First-principles data

Ruddlesden-Popper-type Sr2ZrO4, SG P42/ncm, σij = 0; r²SCAN+rVV10 (remark: not checked against measurements); share of O in the valence band edge 0.94; share of Sr in the valence band edge 0.05; share of Zr in the conduction band edge 0.83; share of Sr in the conduction band edge 0.14
perovskite CaTiO3 with 1 Y for Ca and 1 Al for Ti in 8 formula units, one quasi-random cell, stress-free, space group P1; r²SCAN+rVV10 (remark: not checked against measurements); share of O in the valence band edge 0.94; share of Ti in the conduction band edge 0.94; share of O in the conduction band edge 0.05
rutile TiO2 supercell (8 formula units) with 1 La and 1 Sb substituting for Ti atoms, relaxed to zero stress, lowest-energy configuration sampled, SG C2; r²SCAN+rVV10 (remark: not checked against measurements; the rutile cell is partly reconstructed; functionals give different forms of the rutile cell); share of O in the valence band edge 0.98; share of Ti in the conduction band edge 0.92; share of O in the conduction band edge 0.06
rutile TiO2 with 2 V for Ti and 2 N for O in 8 formula units, lowest arrangement found, stress-free, space group P1; r²SCAN+rVV10 (remark: not checked against measurements); share of O in the valence band edge 0.68; share of N in the valence band edge 0.17; share of V in the valence band edge 0.11; share of V in the conduction band edge 0.70; share of Ti in the conduction band edge 0.20; share of O in the conduction band edge 0.09
rutile-type TiO2 with 2 substitutional Gd on the Ti sublattice and 1 vacancy on the O sublattice per 16-formula-unit cell, relaxed to zero stress, lowest-energy configuration sampled, SG P1; r²SCAN+rVV10 (remark: not checked against measurements; the rutile cell is partly reconstructed; the rutile cell can't hold a distortion that may lower it; 4f levels left out); share of O in the valence band edge 0.98; share of Ti in the conduction band edge 0.93; share of O in the conduction band edge 0.06
perovskite SrTiO3 with 1 Ba for Sr in 4 formula units, (001) film clamped to the lattice of SrMoO3, space group Pmm2; r²SCAN+rVV10 (remark: not checked against measurements; for one orientation of the dopants); share of O in the valence band edge 0.99; share of Ti in the conduction band edge 0.93; share of O in the conduction band edge 0.05
CaTiO3-based perovskite alloy with 4 La on the Ca sublattice and 4 Al on the Ti sublattice per 8 formula units, SQS, no configurational averaging, zero stress, space group: P1; r²SCAN+rVV10 (remark: not checked against measurements); share of O in the valence band edge 0.96; share of Ti in the conduction band edge 0.86; share of O in the conduction band edge 0.10
rutile TiO2 supercell (8 formula units) with 1 Be and 2 Sb substituting for Ti atoms, relaxed to zero stress, lowest-energy configuration sampled, SG P1; r²SCAN+rVV10 (remark: not checked against measurements; the rutile cell is partly reconstructed); share of O in the valence band edge 0.98; share of Ti in the conduction band edge 0.63; share of O in the conduction band edge 0.20; share of Sb in the conduction band edge 0.17
Hf-substituted perovskite SrTiO3 (1 Hf on Ti sites per 4 formula units), P1 phase, epitaxially strained in the (110) plane to match SrRuO3; r²SCAN+rVV10 (remark: not checked against measurements; for one orientation of the dopants); share of O in the valence band edge 0.97; share of Ti in the conduction band edge 0.92; share of O in the conduction band edge 0.06
perovskite BaTiO3 with 1 Y_Ti and 1 Nb_Ti substitutions in 8 formula units, lowest-energy configuration in the search, zero-stress geometry, symmetry Cm; r²SCAN+rVV10 (remark: not checked against measurements); share of O in the valence band edge 0.99; share of Ti in the conduction band edge 0.67; share of Nb in the conduction band edge 0.21; share of O in the conduction band edge 0.11
Cd-substituted perovskite SrTiO3 (1 Cd on Sr sites per 4 formula units), stress-free, space group Cm; r²SCAN+rVV10 (remark: not checked against measurements); share of O in the valence band edge 0.97; share of Ti in the conduction band edge 0.93
Y-substituted perovskite SrTiO3 (1 Y_Ti + 1 H_i per 8 f.u.), relaxed to zero stress, lowest-energy configuration sampled, SG P1; r²SCAN+rVV10 (remark: not checked against measurements); share of O in the valence band edge 0.96; share of Ti in the conduction band edge 0.94
perovskite-type SrTiO3/SrSnO3 superlattice with (111) interfaces, C2/m phase, 3/1 cation-layer periodicity, no external stress; r²SCAN+rVV10 (remark: not checked against measurements); share of O in the valence band edge 0.98; share of Ti in the conduction band edge 0.90; share of O in the conduction band edge 0.06
rutile TiO2 with 1 Zr for Ti in 8 formula units, stress-free, space group C2/m; r²SCAN+rVV10 (remark: not checked against measurements); share of O in the valence band edge 0.98; share of Ti in the conduction band edge 0.95
Zr-substituted perovskite SrTiO3 (3 Zr on Ti sites per 8 formula units), SQS, no configurational averaging, zero stress, space group: P1; r²SCAN+rVV10 (remark: not checked against measurements); share of O in the valence band edge 0.97; share of Ti in the conduction band edge 0.89; share of O in the conduction band edge 0.08
TiO2 (anatase, 8 f.u.) with 2 of the Ti sites occupied by B and 1 of the O sites vacant, relaxed to zero stress, lowest-energy configuration sampled, SG P1; r²SCAN+rVV10 (remark: not checked against measurements; the anatase cell is probably only metastable); share of O in the valence band edge 0.94; share of Ti in the valence band edge 0.06; share of Ti in the conduction band edge 0.96
perovskite-type SrTiO3/BaTiO3 superlattice with (001) interfaces, 1 and 1 cation planes in turn, stress-free, space group Cm; r²SCAN+rVV10 (remark: not checked against measurements); share of O in the valence band edge 0.99; share of Ti in the conduction band edge 0.91; share of O in the conduction band edge 0.07
perovskite-type SrTiO3, (111) epilayer with -0.5% biaxial strain, sp. gr. P-1; r²SCAN+rVV10 (remark: not checked against measurements; its symmetry isn't settled); share of O in the valence band edge 0.98; share of Ti in the conduction band edge 0.94
perovskite SrTiO3 with 1 Bi_Sr and 1 Li_Sr substitutions in 4 formula units, unstressed, most stable arrangement identified, Pm space group; r²SCAN+rVV10 (remark: not checked against measurements); share of O in the valence band edge 0.91; share of Bi in the valence band edge 0.06; share of Ti in the conduction band edge 0.94
perovskite-type SrTiO3, (001) film clamped to the lattice of BaSnO3, space group Ima2; r²SCAN+rVV10 (remark: not checked against measurements); share of O in the valence band edge 0.97; share of Ti in the conduction band edge 0.89; share of O in the conduction band edge 0.09
Ruddlesden-Popper Sr3Ti2O7 with 2 K for Sr and 2 Ta for Ti in 2 formula units, lowest arrangement found, stress-free, space group C2; r²SCAN+rVV10 (remark: not checked against measurements); share of O in the valence band edge 0.98; share of Ti in the conduction band edge 0.66; share of Ta in the conduction band edge 0.30
TiO2 in the rutile structure, C2/m structure, constrained to the IrO2 lattice in the (111) film plane; r²SCAN+rVV10 (remark: not checked against measurements; its symmetry isn't settled); share of O in the valence band edge 0.98; share of Ti in the conduction band edge 0.96
rutile TiO2 with 4 Ge for Ti in 8 formula units, one quasi-random cell, stress-free, space group Cm; r²SCAN+rVV10 (remark: not checked against measurements); share of O in the valence band edge 0.99; share of Ti in the conduction band edge 0.81; share of Ge in the conduction band edge 0.10; share of O in the conduction band edge 0.08
perovskite-type BaSnO3, (001) epilayer with +1% biaxial strain, sp. gr. P4/mmm; r²SCAN+rVV10 (remark: not checked against measurements); share of O in the valence band edge 0.99; share of Sn in the conduction band edge 0.71; share of O in the conduction band edge 0.29